Simulation summary

crystal  space group  method  transverse acoustic velocity v_T in polycrystalline form [km/s]  Θ_D (elastic) [K]
ordered Ga0.5Al0.5As0.75P0.25  #35  DFT (r2SCAN)  3.378  397.2
Pt2CoAl intermetallic  #123  hybrid DFT (HSE06)  2.342  324.5
AuCuInGaTe3Se  #1  PET-OMat-S (machine-learned potential)  1.718  185.0
InAl2NAs2  #8  DFT-PBEsol  2.903  360.4
Ca2Mg2PAsI2  #10  DFT-PBEsol  2.519  276.9
KInMoWO8  #156  DFT-PBEsol  1.913  242.8
Ca3MgAg5La3 intermetallic  #44  PET-OMAD-S (machine-learned potential)  1.760  197.2
cobalt aluminum germanide Co5Al4Ge  #123  DFT (r2SCAN)  3.804  559.2
ordered Ga2SeTe0.5S1.5  #1  PET-OMat-S (machine-learned potential)  2.062  229.6
Ti3In2 intermetallic  #166  DFT-PBEsol  2.368  300.6
HfSi2O6  #8  DFT-PBEsol  3.749  583.6
TiVPd8 intermetallic  #83  MACE-MPA-0 (machine-learned potential)  2.338  316.5
HfSi2Ge3N8  #12  SevenNet-l3i5 (machine-learned potential)  4.538  690.6
W2CuRuIr2Rh2  C222  MACE-MPA-0 (machine-learned potential)  3.124  426.6
ordered Hf1.5Zr0.5S  #164  DFT-PBEsol  2.374  296.6
Zn2SnSe2S2  C2  DFT (LDA)  2.273  266.2
Bi3SbGe2O10  #1  MACE-MPA-0 (machine-learned potential)  2.287  302.3
Nb5W3 intermetallic  #155  MACE-MPA-0 (machine-learned potential)  1.876  242.8
TaAlSn  Imma  DFT-PBEsol  2.453  289.7
CdGaAlSSe3  P1  HSE12  2.203  248.2
ordered SrNi2Si1.5Ge0.5  #38  MACE-MPA-0 (machine-learned potential)  2.801  357.2
NaAsS2  #15  DFT-PBEsol  2.225  263.5
potassium lanthanum bismuth telluride K2LaBiTe4  #10  DFT-PBEsol  1.682  167.3
Hf2Zr4BC3  #5  PET-OMAD-S (machine-learned potential)  3.341  441.9